Simulation summary

Crystal; Symmetry; System; Theory; Total magnetic moment per atom [μB per atom]
monoclinic FePd2Ni; P2/m; under 4 GPa pressure; LDA; 1.06